Computed values

With DFT-r2SCAN, we obtain for BaTb2O4 in Pnma, No. 62 an elastic shear modulus of 62 GPa and a Young's modulus of 161 GPa. With DFT-r2SCAN, we obtain for olivine LiNiAsO4 an elastic shear modulus of 61 GPa and a Young's modulus of 153 GPa.